First-principles data

## subsurface interstitial H under the Al/Ru-terminated RuAl(110) surface, 1.3 H atoms/nm², most stable site 2.15 to 4.3 Å deep
rev-vdW-DF2 results
remark: this method missed its lab check on pure metals
absorption energy (H taken from gaseous ½ H2, negative if exothermic): 0.37 eV
energy relative to H on the surface: 1.04 eV